{"formula": "(2×1) reconstruction of clean Si(001)", "case": "band of the scissor of SiH2 bonded to C and Si (one mode per cell) at the reacting site after the step SiH3CH3(g) → SiH2CH3* + H* (at the two atoms of one dimer (bare Si and bare Si)), cell covering 2.4 square nanometres", "xc": "GGA-PBEsol", "remark": "the product may have lower forms", "harmonic frequency [cm-1]": 885}